Computed values

Formula, Symmetry, Functional, Rigidity modulus [GPa], Tensile modulus [GPa], ν, Density [g/cc], K [GPa], Universal anisotropy factor A_U
Zr2V3Ru, "P63/mmc, #194", r²SCAN, 47.0, 129, 0.37, 7.32, 162, 1.1
MgTiIr4Zn2, "P4/mmm, #123", r²SCAN, 99.5, 259, 0.30, 14.4, 217, 0.39
Fe3Ni2Pt4, "C2/m, #12", r²SCAN, 81.5, 217, 0.33, 14.7, 216, 0.76
Sr2LaSe3, P-3m1, r2SCAN+rVV10, 33.6, 83.9, 0.25, 5.19, 55.4, 1.3
Zr4CuSi4, "C2/m, #12", r²SCAN, 102, 250, 0.22, 5.89, 150, 0.20
C10H18O3, P-1, r2SCAN+rVV10, 4.8, 12.7, 0.33, 1.30, 12.4, 4.4
Pd4Cu5Ge, "P-1, #2", r²SCAN, 54.3, 147, 0.36, 10.3, 169, 1.5
CaAu2(SO4)4, "C2/m, #12", r²SCAN, 18.4, 45.6, 0.24, 4.12, 23.3, 2.4